B11 TiAg, sodium-on-titanium substitution (Na_{Ti}), 1 in 16 | DFT-r2SCAN | lattice constant a: 2.892 Å | lattice constant c: 8.292 Å | mean distance from the doped site to its 12 nearest neighbours: 2.929 Å | change in volume per atom: 1.185 %
ordered Hf0.8Zr0.2SSe (Cm), 2D form, 2 layers | optB88-vdW (remark: doubtful) | electron affinity: 5.41 eV